DFT results

Q: What does SevenNet-l3i5+D3(BJ) (machine-learned potential) give for BiSbSeTe2 [Pm]?
A: The E_f is -0.2 eV/atom.

Q: What does PBE+D3 give for SnSiO4 [P-42_1m] (remark: doubtful: it includes the strain energy of another functional's geometry)?
A: The E_f is -2.0 eV/atom.

Task: estimate the PET-OMAD-S (machine-learned potential) result for BiSbTe2S [Cm] (remark: doubtful: it includes the strain energy of another functional's geometry).
Answer: E_f -0.2 eV/atom

Task: estimate the r2SCAN meta-GGA result for gamma-GaSe [R3m] (remark: doubtful: it includes the strain energy of another functional's geometry).
Answer: E_f -0.7 eV/atom
When GaSe (phase not stated) is measured, the formation enthalpy is -146.4 kJ/mol, or -0.7587 eV/atom (298 K).

Task: estimate the DFT (PBEsol) result for InGaAsBi [R3m].
Answer: E_f -0.1 eV/atom

Task: estimate the r2SCAN meta-GGA result for a freestanding sheet of Zr2Hf4Se11S (remark: doubtful: it includes the strain energy of another functional's geometry).
Answer: E_f -1.6 eV/atom

Task: estimate the SCAN result for AlGaHfMoO8 [Cm] (remark: doubtful: it includes the strain energy of another functional's geometry).
Answer: E_f -2.8 eV/atom

Q: What does DFT-LDA give for PdNi2CoSi8 [Pmm2] (remark: doubtful: it includes the strain energy of another functional's geometry)?
A: The E_f is -0.5 eV/atom.

Q: What does PET-OMat-S (machine-learned potential) give for NiIrSi2 [Pmc2_1]?
A: The E_f is -0.6 eV/atom.

Task: estimate the WC result for TaNbWC3 [Imm2] (remark: doubtful: it includes the strain energy of another functional's geometry).
Answer: E_f -0.4 eV/atom

Task: estimate the PBE+D4 result for a freestanding sheet of Ga6Te3SeS2 (remark: doubtful: it includes the strain energy of another functional's geometry).
Answer: E_f -0.4 eV/atom

Task: estimate the PBE+D3(BJ) result for CuPt-ordered InGaSb2 [R3m] (remark: doubtful: it includes the strain energy of another functional's geometry).
Answer: E_f -0.1 eV/atom